polar o-HfO₂ co-doped on the cation sublattice with Sc (6.25%) and V (6.25%), zero stress, single Hf₂₈Sc₂V₂O₆₄ SQS cell, homogeneous polarization switching with polar and spacer layers interchanged
functional: DFT-LDA
remark: not checked against measurements
energy difference between the reversed and initial states at fixed dopant positions: 0.4 meV per formula unit
switched charge density along c divided by two (Ps): 54.9 μC cm⁻²

polar orthorhombic HfO₂ (space group 29) with cation-site Tm at 6.25% and compensating O vacancies on 1.56% of the O sublattice, zero stress, single Hf₃₀Tm₂O₆₃ SQS cell, homogeneous polarization switching with polar and spacer layers interchanged
functional: DFT-LDA
remark: not checked against measurements
energy difference between the reversed and initial states at fixed dopant positions: 16.4 meV per formula unit
switched charge density along c divided by two (Ps): 51.9 μC cm⁻²